First-principles data

At the DFT-r2SCAN level, monoclinic (P21/c) ZrO2 with Ba on 6.25% of the cation sites and compensating vacancies on 3.12% of the O sites (clamped to the polar phase's (001) plane at +2% biaxial strain, in its own lowest orientation, one quasi-random Zr30Ba2O62 cell) (remark: not checked against measurements) shows an average clamped static dielectric constant of 20.6, an ε_r,⊥ (static, clamped), long axis and twofold axis in the film's plane of 22.6, an average high-frequency dielectric constant ε_∞ of 4.77, a lowest principal static dielectric constant at constant strain of 17.8, an intermediate principal low-frequency dielectric constant at constant strain, ionic plus electronic of 21.3 and a highest principal static k value at fixed strain of 22.8.